Simulation summary

According to DFT (r2SCAN), triclinic CuWO4 (cupric tungstate) (P-1) has a square root of the a-axis mean-square displacement of Cu at 298 K of 0.096 Å, a √⟨u_b²⟩ of Cu at 298 K of 0.078 Å, a 298 K rms displacement ⟨u_c²⟩^(1/2) of copper atoms of 0.077 Å, a square root of the a-axis mean-square displacement of W at 298 K of 0.075 Å, a √⟨u_b²⟩ of W at 298 K of 0.071 Å and a 298 K rms displacement ⟨u_c²⟩^(1/2) of tungsten atoms of 0.067 Å.

According to DFT (r2SCAN), tetragonal Cu4La4O4S3Se (P4mm) has a 298 K rms displacement ⟨u_c²⟩^(1/2) of selenium atoms of 0.096 Å, a Se RMS displacement ⊥ c at 298 K of 0.089 Å, a 298 K rms displacement ⟨u_c²⟩^(1/2) of sulfur atoms of 0.095 Å and a S RMS displacement ⊥ c at 298 K of 0.097 Å.